Crystal; Space group; Case; Theory; Result
Nb5W2Mo5; C2/m, #12; -; PBEsol; average DOS within approximately ±0.4 eV of the Fermi level 0.596 states/eV per atom
MnPd5As; P4/mmm, #123; silicon-for-arsenic substitution (Si_As), 1 in 4; PBEsol; "average DOS within approximately ±0.4 eV of the Fermi level 0.358 states/eV per atom; spin polarization near E_F 35.58 %; cell spin magnetic moment 17.09 μ_B; largest on-site spin moment 3.980 μ_B"